Simulation summary

DFT-PBEsol predicts that Fe$_2$RhPd$_3$Ni$_2$ (No. 47) has a density of states within about 0.2 eV of the Fermi energy of 0.753 states/eV per atom, a near-E$_F$ spin polarization of -37.66 % and a largest local magnetic moment (spin contribution) of 3.085 μB.

PET-OMAD-S (machine-learned potential) gives InGa$_4$P$_3$As$_2$ (No. 160) a softest optical mode frequency at q = 0 (negative if unstable) of 40.42 cm-1.

DFT-PBE gives La$_3$Ni$_5$Ge (No. 74) a largest local magnetic moment (spin contribution) of 0.000 μB.

DFT-PBE predicts that YGaN2 (P3m1) has a calculated energy gap of 1.22 eV.

In experiments on Sn (I41/amd), the Young's modulus is 55 GPa (polycrystal, rolled). In experiments on Sn (tetragonal, I41/amd), the shear modulus is 20.4 GPa (polycrystal). DFT-r2SCAN predicts that bct Sn (No. 139) has a density of states within about 0.2 eV of the Fermi energy of 0.522 states/eV per atom, an average Fermi velocity of 15.57 10⁵ m/s, a modulus of rigidity (Hill average) of 10.73 GPa, a VRH-averaged elastic modulus E of 30.08 GPa, an elastic stiffness coefficient c$_{11}$ of 58.05 GPa and an elastic stiffness coefficient c$_{12}$ of 42.56 GPa.

DFT (LDA) gives RuNbN$_2$ (No. 123) a density of states within about 0.2 eV of the Fermi energy of 0.559 states/eV per atom and an average Fermi velocity of 3.936 10⁵ m/s.

DFT-r2SCAN predicts that ordered Ge$_{0.9}$Si$_{0.1}$ (No. 119) (+1.2% biaxial strain parallel to (001)) has a strain perpendicular to the (001) plane of -0.846 %.

DFT (LDA) predicts that MoAsBr (No. 187) has a density of states within about 0.2 eV of the Fermi energy of 0.915 states/eV per atom.

PBE+U gives Li$_{14}$Fe$_2$O$_9$ (No. 1) a net spin moment of 0.32 μB per atom.

DFT-r2SCAN gives InAlPAs (Pmm2) (+1.2% biaxial strain in the (001) plane) a calculated min. direct gap of 1.336 eV.

PET-OMat-S (machine-learned potential) predicts that ordered In$_{0.25}$Ga$_{0.75}$Sb (No. 156) has a softest optical mode frequency at q = 0 (negative if unstable) of 28.96 cm-1.

PBEsol0 predicts that cubic PbTiO3 (Pm-3m) (started as Pmmm) has a calculated energy gap of 3.38 eV.

DFT-PBEsol predicts that Mn$_2$Fe$_4$CdSn (No. 166) has a density of states within about 0.2 eV of the Fermi energy of 1.207 states/eV per atom, a near-E$_F$ spin polarization of -42.40 % and a largest local magnetic moment (spin contribution) of 2.675 μB.

revPBE predicts that LaScHf$_2$O$_7$ (No. 15) (C2 ordered phase, 33% dissimilar pairs) (remark: doubtful: it includes the strain energy of another functional's geometry) has a total energy with respect to the C2 configuration with 100% unlike-atom pairs of 31.28 meV per atom.

PBE+D3(BJ) gives ZrPtS$_4$ (No. 12) a directionally averaged hole effective mass (harmonic mean) of 0.914 m_e, a modulus of rigidity (Hill average) of 20.15 GPa, a VRH-averaged elastic modulus E of 51.50 GPa and a ν$_H$ of 0.278.

PET-MAD-S 1.6 (machine-learned potential) gives GeSi$_5$ (No. 156) (under 1 GPa pressure) (remark: without LO-TO splitting) a highest phonon wavenumber at q = 0 (without LO–TO splitting) of 509 cm-1.